- ordered InAs0.25P0.25Sb0.5 (Cm, monoclinic), +3.6% shear deformation between [010] and [100]: r2SCAN0 energy relative to the unstrained cell 2.867 meV/atom, shear stress 0.845 GPa
- ScY2CuN (P4/mmm, tetragonal): vdW-DF2 density of states within about 0.2 eV of the Fermi level 0.690 states/eV per atom
- Be3ZnSe4 (P-43m): r2SCAN+D3(BJ) mean electronic relative permittivity 5.791, long-wavelength refractive index (mean over directions) 2.406, birefringence (extraordinary less ordinary index) 0.000
- post-perovskite calcium tin oxide, +2% [100] uniaxial strain, lateral dimensions fixed: r2SCAN+D3(BJ)-ATM energy relative to the unstrained cell 5.389 meV/atom, uniaxial stress, positive in tension 7.005 GPa
- titanite-type CaGe2O5 (C2/c, monoclinic): DFT-LDA theoretical smallest direct gap 2.740 eV
- In2NAs (P3m1, trigonal): DFT-LDA density of states within about 0.4 eV of the Fermi level 0.148 states/eV per atom
- In2AgSn2 (P-3m1): r2SCAN+D3(BJ) density of states within about 0.2 eV of the Fermi level 0.337 states/eV per atom
- Th4N4BrF3 (I4mm, tetragonal): r2SCAN meta-GGA density 8.703 g/cm³, mean distance to the nearest neighbour 2.406 Å, lattice constant a 5.825 Å, lattice constant c 12.61 Å, mean distance from the F site to its 18 nearest neighbours 3.434 Å